Simulation summary

[PET-OMat-S (machine-learned potential)] orthorhombic AgNaLa2Ba2S6 in Amm2, No. 38 (remark: doubtful: the cell and its end members may not have kept one structure): energy relative to the composition-weighted average of BaLaAgS3 and BaLaNaS3 in their Cmcm forms = -0.084 meV per atom